When substitutional Rh on the Ge site (Rh_Ge) in ordered GeSe0.75S0.25 (P-1, triclinic) (ordered alloy, Wyckoff position 2i with 1 S and 2 Se neighbors at an average distance of 2.53 Å) is calculated with DD-RSH-CAM (remark: a lower state may be missing), the PL FWHM (300 K, hole capture, initial charge -1) is 0.29 eV.
When H in an interstitial position next to substitutional Ca on the Al site (H_i–Ca_Al) in wurtzite AlN (P6_3mc, hexagonal) (total magnetic moment 1 μB for q = -1 and 0 μB for q = -2) is calculated with HISS (remark: one charge is never the lowest (negative U); the pair isn't bound at some charges), the ΔQ (-1/-2) is 1.63 amu^½ Å and the peak atomic displacement for the -1/-2 charge-state pair is 0.27 Å.
We ran HSE06-D3(BJ)//r2SCAN+rVV10 on the reaction Ga(CH3)* + Cl* + CH4(g) → Ga(CH3)2* + HCl(g) at a top Ga atom (originally bonded to 3 N and 2 Cl) on 3/4-ML Cl-covered GaN(0001) (ML = one Cl per top Ga) (in-plane supercell area: 1.05 nm2) (remark: not checked against measurements; a state may be metastable; the polar slab has an unscreened field) and found that its energy of reaction for ligand uptake is 4.28 eV.
We ran rev-vdW-DF2 on the reaction CHCHCCH* + O* → CHCCHC* + OH* on the Rh(100) surface (remark: this method missed its lab check) and found that its barrier height from the separately adsorbed reactants is 1.19 eV.
We ran LAK ΔSCF on r2SCAN geometries on an O atom (neighbours Ga at 1.93 Å (which has 5 O), In at 2.16 Å (5 O), In at 2.20 Å (6 O), In at 2.25 Å (5 O); 2.39 Å from the defect) at an O vacancy holding one H (charge +1; as H on metal; the missing O was bonded to 2 In and 2 Ga; nearest metals Ga at 2.0 Å, In at 2.0 Å, In at 2.2 Å, Ga at 2.5 Å and Ga at 3.7 Å) in amorphous In-Ga mixed oxide with a molar In-to-Ga ratio of 2:1 (remark: not checked against measurements; a learned potential made the glass; without the cell's charged background, about 0.2 eV higher per unit of positive charge) and found that its E_B(O 1s) − ⟨E_B(O 1s, defect-free film)⟩ is 0.46 eV.
When an α-In2Se3-type monolayer of AlInSe3 (Se-Al-Se-In-Se from the bottom) (the polar form is the one with its fourfold metal below, uniform polarization reversal at fixed lattice, starting with the fourfold metal below and sixfold above, s is the path length over all atoms) is calculated with r2SCAN+rVV10 (remark: not checked against measurements), the energy along the path relative to s = 0, at s = 0.35 Å is 9.8 meV per 5-atom cell, the energy along the path relative to s = 0, at s = 0.71 Å is 34.3 meV per 5-atom cell, the energy along the path relative to s = 0, at s = 1.07 Å is 67.1 meV per 5-atom cell, the energy along the path relative to s = 0, at s = 1.43 Å is 102.5 meV per 5-atom cell, the energy along the path relative to s = 0, at s = 1.8 Å is 137.3 meV per 5-atom cell and the energy along the path relative to s = 0, at s = 2.16 Å is 172.8 meV per 5-atom cell.
When interstitial oxygen in amorphous indium gallium zinc oxide (In:Ga:Zn = 1:4:1) (site adopting a peroxide structure at charge 0, where one O sits 1.90 Å from Ga and 2.00 Å from Zn, and the other 2.00 and 2.18 Å from two Ga, electron chemical potential at the CBM, energies relative to ½O2) is calculated with DFT-HSE06 (remark: a learned potential made the glass; not checked against measurements, and a related check on crystals missed; one site in one model; a lower form exists), the ΔE_f (charge -2) is -2.13 eV.
When the reaction Sc(Me-amd)Cp2* → Sc(CH3NC(CH3)NCH2)Cp2* + H* on Sc/Si-terminated ScSi(010) (axes c < a < b) (Me-amd: N,N'-dimethylacetamidinate) is calculated with harmonic transition-state theory on RPBE//rev-vdW-DF2 (remark: an adsorbate's ring lies on the surface, and has nearly left its metal; further bonds break past the saddle), the decadic logarithm of the forward rate coefficient in s⁻¹ at 200 °C is 3.1, the decadic logarithm of the forward rate coefficient in s⁻¹ at 300 °C is 4.9, the decadic logarithm of the forward rate coefficient in s⁻¹ at 400 °C is 6.2 and the log₁₀(k_−1/s⁻¹), reverse step, per site with θ = 1 for each reacting adsorbate, T = 300 °C is 0.7.